Computed values

ordered CaS0.5Se0.5 (P-4m2) was studied in GGA-PBEsol, where its cell volume per atom equals 32.2 Å³ per atom. Al4 N1 P3 (P3m1) was studied in HSE06, where its computed E_g^dir equals 1.246 eV and its direction-averaged hole mass m_h (harmonic mean) equals 0.437 m0. Within SevenNet-0 (machine-learned potential), Pd4AuSn (C2/m) (-0.75% uniaxial strain along [001]) is found to have a strain energy of 0.139 meV per atom and a σ_uniaxial (tensile > 0) of -0.389 GPa. Li1 Si2 Y2 (P4/mbm) was studied in GGA-PBEsol, where its room-temperature resistivity equals 48.5 uOhm cm. RbBaP (P63/mmc) was studied in HSE06, where its cell volume per atom equals 32.8 Å³ per atom. Gd3AlC (Pm-3m) was studied in r²SCAN, where its net magnetization equals 4.25 Bohr magnetons per atom. Within CHGNet 0.3.0 (machine-learned potential), Cu1 In1 S1 Se1 (I212121) (under uniaxial strain of -0.75% in the [001] direction) is found to have a strain energy of 0.051 meV per atom and a σ_uniaxial (tensile > 0) of -0.102 GPa. Sn1 Ti3 Zn2 (P4/mmm) was studied in HSEsol (remark: without LO-TO splitting), where its ω_max(Γ) equals 239 1/cm. Within GGA-PBEsol, Cr1 Mg1 O2 (P4/mmm) (remark: not the ground state) is found to have a net magnetization of 0.92 Bohr magnetons per atom. Within SevenNet-l3i5 (machine-learned potential), MgTi2Ir3 (P4/mmm) is found to have a C44 of 81.87 GPa, a ν_H of 0.352, a longitudinal wave velocity of the polycrystalline aggregate of 4.620 km s⁻¹, a shear sound speed (polycrystalline) of 2.205 km s⁻¹ and a Debye temperature from elastic constants of 296.7 K. Within optB86b-vdW, ordered Hf0.25Zr0.75B (Cm) is found to have a computed band gap of 0.00 eV. ordered In0.5Ga0.25Al0.25N (R3m) was studied in r²SCAN, where its cell volume per atom equals 13.2 Å³ per atom.